Simulation summary

We ran PBE on magnesium dioxide (MgO2) in I4_1/amd and found that its density is 2.442 g/cm³, its mean distance to the nearest neighbour is 1.997 Å, its lattice constant a is 3.955 Å, its lattice constant c is 9.790 Å and its shortest distance from Mg to another atom is 1.997 Å. Experimentally, MgO2 (Pa-3) has a density of 3.3 g/cm³.

When SmRu3Si2 (samarium ruthenium silicide) in P6/mmm is calculated with PBEsol, the density is 8.817 g/cm³, the mean distance to the nearest neighbour is 2.541 Å, the lattice constant a is 5.556 Å, the lattice constant c is 3.591 Å and the mean distance from the Sm site to its 20 nearest neighbours is 3.306 Å.

We ran PBEsol on Hg4SeTe3 in P3m1 and found that its density is 7.900 g/cm³, its mean distance to the nearest neighbour is 2.761 Å, its lattice constant a is 4.542 Å, its lattice constant c is 14.88 Å and its mean distance from the Hg site to its 4 nearest neighbours is 2.785 Å.

When Cd2SSe in P-4m2 is calculated with PBEsol, the density is 5.266 g/cm³, the mean distance to the nearest neighbour is 2.561 Å, the lattice constant a is 4.215 Å, the lattice constant c is 5.961 Å and the mean distance from the Cd site to its 4 nearest neighbours is 2.582 Å.

We ran LDA on In2Ga2AlN5 in R3m and found that its density is 7.585 g/cm³, its mean distance to the nearest neighbour is 2.146 Å, its lattice constant a is 3.059 Å, its lattice constant c is 37.78 Å and its mean distance from the In site to its 6 nearest neighbours is 2.256 Å.

When CdZnSn2Sb4 (cadmium zinc tin antimonide) in Aem2 is calculated with PBE, the density is 5.423 g/cm³, the mean distance to the nearest neighbour is 2.739 Å, the lattice constant a is 9.201 Å, the lattice constant b is 9.182 Å and the lattice constant c is 13.08 Å.

When InGa3As3Bi in Amm2 is calculated with PBEsol, the density is 6.015 g/cm³, the mean distance to the nearest neighbour is 2.503 Å, the lattice constant a is 4.187 Å, the lattice constant b is 8.405 Å, the lattice constant c is 11.89 Å and the mean distance from the Bi site to its 4 nearest neighbours is 2.683 Å.

When calcium digermanide (CaGe2) in P-3m1 is calculated with PBEsol, the density is 4.564 g/cm³, the mean distance to the nearest neighbour is 2.688 Å, the lattice constant a is 4.014 Å, the lattice constant c is 4.833 Å and the shortest distance from Ca to another atom is 3.001 Å.